{"formula": "Ta2W5 (0001)", "sg": "R-3m, #166", "case": "12.9 Å thick", "xc": "DFT (PBEsol)", "D(E) averaged from about 0.2 eV below to about 0.2 eV above E_F [states/eV per atom]": 0.654}
{"formula": "Ag3Cu4", "sg": "R3, #146", "xc": "r2SCAN meta-GGA", "D(E) averaged from about 0.4 eV below to about 0.4 eV above E_F [states/eV per atom]": 0.276}
{"formula": "MgMn2O4", "sg": "Fddd, #70", "xc": "r2SCAN+rVV10", "maximum local spin moment [μB]": 3.403}
{"formula": "Ti5Pd3 (110)", "sg": "P4/mmm, #123", "case": "6.1 Å thick", "xc": "N12", "D(E) averaged from about 0.2 eV below to about 0.2 eV above E_F [states/eV per atom]": 1.506}
{"formula": "BaMgAg2V2O8", "sg": "P-3, #147", "case": "Zr_{V} center, 25% Zr doping", "xc": "DFT (PBEsol)", "M_tot per cell [μB]": 1, "maximum local spin moment [μB]": 0.262}
{"formula": "Rh3Zn2Al (010)", "sg": "Cmmm, #65", "case": "12.6 Å thick", "xc": "HSE06 hybrid DFT", "work function φ [eV]": 4.8}
{"formula": "Nb3MoRu", "sg": "Cmcm", "case": "(010) surface, 16.1 Å film", "xc": "r2SCAN meta-GGA", "calculated band-gap energy [eV]": 0.0}
{"formula": "LuHCl", "case": "isolated sheet", "xc": "HSE06 hybrid DFT", "calculated largest gap near E_F [eV]": 3.074, "calculated ε(lowest unoccupied) − ε(highest occupied) [eV]": 0.000}
{"formula": "ZrNiAuAl (10-10)", "sg": "P-3m1, #164", "case": "14.7 Å thick", "xc": "r2SCAN meta-GGA", "surface energy γ [J/m²]": 2.2}
{"formula": "ScV2B6 (10-10)", "sg": "P6/mmm, #191", "case": "9.1 Å thick", "xc": "r2SCAN meta-GGA", "calculated band-gap energy [eV]": 0.0}
{"formula": "tavorite LiNiSO4F", "case": "Pb_{Li} center, 1/4 substitution", "xc": "r2SCAN+rVV10", "remark": "doubtful", "M_tot per cell [μB]": 0.355, "maximum local spin moment [μB]": 1.640}
{"formula": "RbNbCl6", "sg": "R-3, #148", "xc": "DFT (PBEsol)", "remark": "doubtful", "electron effective mass [m₀]": 1.85}
{"formula": "In6P3As2Sb", "sg": "P1, #1", "case": "Sb_{P}^{0} center (site 3 of 3), 36-atom cell, chemical potentials of the pure elements", "xc": "DFT (PBEsol)", "formation energy E_f [eV]": 0.3}
{"formula": "Li3YAs2", "sg": "P-3m1, #164", "xc": "DFT (PBEsol)", "min. optical phonon freq. at Γ (imag. as negative) [cm^-1]": 128.8}
{"formula": "CaAuAs", "sg": "P-6m2, #187", "xc": "MACE-MPA-0 (machine-learned potential)", "min. optical phonon freq. at Γ (imag. as negative) [cm^-1]": 48.18}
{"formula": "Ta4Nb3W", "sg": "P4/mmm, #123", "case": "V_{Ta}^{0} center (14-fold site), 32-atom cell, chemical potentials of the pure elements", "xc": "DFT (PBEsol)", "formation energy E_f [eV]": 4.0}